With RPBE on r2SCAN geometries, we obtain for cobalt diffusing by the vacancy mechanism in niobium monocarbide (NbC) (No. 225) (on the Nb sublattice, in a pair with one Nb vacancy) (remark: not checked against measurements; the ideal crystal is unstable in this method; a lower path may be missing; activation energies built on it missed their lab check) an Em (3D) of 3.56 eV and a maximum saddle-point energy of the dopant-moving jumps, with the lowest dopant–vacancy pair as zero of 1.00 eV.